Computed values

orthorhombic B4 V1 (space group No. 58) by r2SCAN meta-GGA -> magnetic moment per atom 0.00 Bohr magnetons per atom
monoclinic Au1 In2 (space group No. 12) by GGA-PBE -> magnetic moment per atom 0.00 Bohr magnetons per atom
orthorhombic Al1 K2 P2 Rb1 (space group No. 72) by HSEsol -> magnetic moment per atom 0.00 Bohr magnetons per atom
monoclinic vanadium oxydichloride (space group No. 15) by r²SCAN+U+rVV10 -> magnetic moment per atom 0.00 Bohr magnetons per atom